With DD-RSH-CAM, we obtain for interstitial Mn in ZrO2 in P42/nmc (remark: this charge state isn't settled) a shortest Mn–O separation, defect charge 0 of 2.14 angstrom and a shortest Mn–O separation, defect charge -1 of 2.11 angstrom.
Calculations on Mn on Y's site in cubic Y2O3 in Ia-3 (on the 8a site with 6 O neighbours at a mean 2.28 Å) with DD-RSH-CAM (remark: this charge state isn't settled) yield a shortest Mn–O separation, defect charge -1 of 2.30 angstrom, an off-center displacement of Mn (charge state -1) of 0.00 angstrom, a shortest Mn–O separation, defect charge -2 of 2.21 angstrom and an off-center displacement of Mn (charge state -2) of 0.24 angstrom.
Calculations on the point defect Mn_i in periclase (MgO) with HSE06 yield a shortest Mn–O separation, defect charge +3 of 1.85 angstrom, a shortest Mn–O separation, defect charge +2 of 1.82 angstrom, a shortest Mn–O separation, defect charge +1 of 1.83 angstrom and a shortest Mn–O separation, defect charge 0 of 1.83 angstrom.
With HSE06, we obtain for Mn on Al's site in alpha-Al2O3 in R-3c a shortest Mn–O separation, defect charge +1 of 1.86 angstrom, an off-center displacement of Mn (charge state +1) of 0.06 angstrom, a shortest Mn–O separation, defect charge 0 of 1.89 angstrom, an off-center displacement of Mn (charge state 0) of 0.01 angstrom, a shortest Mn–O separation, defect charge -1 of 1.98 angstrom and an off-center displacement of Mn (charge state -1) of 0.19 angstrom.
With DD-RSH-CAM, we obtain for the point defect Mn_Sn in rutile SnO2 a shortest Mn–O separation, defect charge +2 of 1.91 angstrom, an off-center displacement of Mn (charge state +2) of 0.00 angstrom, a shortest Mn–O separation, defect charge +1 of 1.84 angstrom, an off-center displacement of Mn (charge state +1) of 0.16 angstrom, a shortest Mn–O separation, defect charge 0 of 1.94 angstrom and an off-center displacement of Mn (charge state 0) of 0.00 angstrom.
With HSE06, we obtain for the point defect Mn_Ga in monoclinic Ga2O3 (on the 4i site with 6 O neighbours at a mean 2.00 Å) a shortest Mn–O separation, defect charge -1 of 2.05 angstrom and an off-center displacement of Mn (charge state -1) of 0.05 angstrom.
With DD-RSH-CAM, we obtain for the point defect Mn_Hf in m-HfO2 (remark: this charge state isn't settled) a shortest Mn–O separation, defect charge -1 of 1.86 angstrom, an off-center displacement of Mn (charge state -1) of 0.26 angstrom, a shortest Mn–O separation, defect charge -2 of 2.08 angstrom and an off-center displacement of Mn (charge state -2) of 0.08 angstrom.
With HSE06, we obtain for Mn on Si's site in Si2ON2 in Cmc21 a shortest Mn–O separation, defect charge -2 of 1.92 angstrom and an off-center displacement of Mn (charge state -2) of 0.19 angstrom.
Calculations on the point defect Mn_Ti in rutile TiO2 in P42/mnm, #136 with r2SCAN (remark: this charge state isn't settled) yield a shortest Mn–O separation, defect charge +3 of 1.70 angstrom, an off-center displacement of Mn (charge state +3) of 0.22 angstrom, a shortest Mn–O separation, defect charge -1 of 1.94 angstrom, an off-center displacement of Mn (charge state -1) of 0.00 angstrom, a shortest Mn–O separation, defect charge -2 of 2.03 angstrom and an off-center displacement of Mn (charge state -2) of 0.00 angstrom.